ordered Mg0.5Zn0.5O (Pm), (001) in-plane biaxial strain of +1%, no out-of-plane cell relaxation; PET-OMat-S (machine-learned potential); energy relative to the unstrained cell: 2.279 meV/atom; mean in-plane stress, positive in tension: 3.622 GPa
ordered Ga0.5Al1.5BP3 (Cm), ε_biax = -3% in the (100) plane; PET-MAD-S 1.6 (machine-learned potential); energy relative to the unstrained cell: 20.24 meV/atom; mean in-plane stress, positive in tension: -6.468 GPa
ordered HfSn0.5Ge0.5O4 (Immm), -1.2% uniaxial deformation along [100]; DFT-PBEsol; energy relative to the unstrained cell: 2.003 meV/atom; uniaxial stress, positive in tension: -4.466 GPa
ordered Si0.5Ge0.25Sn0.25 (P3m1), ε_biax = -2% in the (0001) plane; GFN1-xTB (tight binding); energy relative to the unstrained cell: 8.340 meV/atom; mean in-plane stress, positive in tension: -2.718 GPa
AgBiO2 (R-3m), (0001) in-plane biaxial strain of +1.5%, no out-of-plane cell relaxation; PET-MAD-S 1.6+D3(BJ) (machine-learned potential); energy relative to the unstrained cell: 4.533 meV/atom; mean in-plane stress, positive in tension: 2.583 GPa
TiCr3O6 (R3), +2% axial strain along [1-100] at fixed cross-section; MACE-MPA-0 (machine-learned potential); energy relative to the unstrained cell: 3.378 meV/atom; uniaxial stress, positive in tension: 5.080 GPa
alpha-quartz-type FePO4 (P3121), -0.5% biaxial strain in the (11-20) plane; PET-OMat-S (machine-learned potential) (remark: not the ground state); energy relative to the unstrained cell: 0.118 meV/atom; mean in-plane stress, positive in tension: -0.272 GPa
Pd5Hg (P3m1), (11-20) in-plane biaxial strain of +1%, no out-of-plane cell relaxation; SevenNet-0 (machine-learned potential); energy relative to the unstrained cell: 3.039 meV/atom; mean in-plane stress, positive in tension: 2.862 GPa
ordered AlSe0.5S0.5 (P-6m2), ε_biax = -3.6% in the (0001) plane; PET-OMAD-S+D3(BJ) (machine-learned potential); energy relative to the unstrained cell: 24.05 meV/atom; mean in-plane stress, positive in tension: -5.213 GPa
ordered Hf0.5Ti0.5O2 (C2/m), ε_biax = +2% in the (010) plane; DFT-PBE; energy relative to the unstrained cell: 10.08 meV/atom; mean in-plane stress, positive in tension: 5.882 GPa
NaCl-type tin selenide, ε_biax = +1.6% in the (001) plane; DFT (r2SCAN); energy relative to the unstrained cell: 5.820 meV/atom; mean in-plane stress, positive in tension: 2.097 GPa
Pb2Sn4Se3Te3 (P2/m), -2.4% biaxial strain in the (001) plane; DFT (LDA); energy relative to the unstrained cell: 8.405 meV/atom; mean in-plane stress, positive in tension: -1.851 GPa